Compound; Symmetry; System; Method; Remark; Surface formation energy [J/m^2]; experimental value
MgCu₂SiTe₃S; Cm, #8; (110) surface; r2SCAN+rVV10; -; 0.53; -
Be₃Cr₂Si; P4₃32, #212; (110) surface; DFT-r2SCAN; -; 2.12; -
Mo₄TaSi; P4₂/mmc, #131; (100) surface; DFT-r2SCAN; -; 2.66; -
AlOsRu₆Ti₆; R-3m, #166; (10-10) surface; DFT-r2SCAN; -; 3.05; -
SnIn₆Pb₁₁Te₁₂I₆; Cm, #8; (100) surface; r2SCAN+rVV10; -; 0.23; -
Ir₄SiTe₇; R3, #146; (12-32) surface; DFT-r2SCAN; -; 0.71; -
wurtzite InAs; -; (10-13) surface; r2SCAN+rVV10; -; 0.76; InAs (F-43m): surface energy 0.43 J/m² (single crystal, (110) face, indentation)
Sr2PaN3; Fddd; (102) surface; r2SCAN+rVV10; -; 1.09; -
CuAu-ordered In₀.₅Al₀.₅As; -; (100) surface; DFT-r2SCAN; -; 0.70; -
Fe₂CaSi₂; I4/mmm, #139; (001) surface; DFT-r2SCAN; -; 1.45; -
Bi₈Ag₇CsF₃₂; P4/mmm, #123; (101) surface; DFT-r2SCAN; -; 0.27; -
Ir₂CsB₂; Fddd, #70; (101) surface; r2SCAN+rVV10; -; 0.70; -
ThZn₄Lu₂O₄S₅; I-4m2, #119; (001) surface; DFT-r2SCAN; may be polar; 2.42; -
AlIr₅Mg₂B₂; P4/mbm, #127; (210) surface; DFT-r2SCAN; -; 2.28; -
ZnHPTeO₆; P2₁, #4; (10-1) surface; r2SCAN+D4; -; 0.39; -
GaInTe₃; Cc, #9; (001) surface; r2SCAN+rVV10; may be polar; 0.50; -